Computed values

MgSb (space group Pbca) by r2SCAN+rVV10 → theoretical direct gap E_g^dir 1.42 eV, theoretical band-gap energy (incl. SOC) 1.11 eV
Zn2BrCl3 (space group Pmm2) by r2SCAN+rVV10 → theoretical direct gap E_g^dir 3.72 eV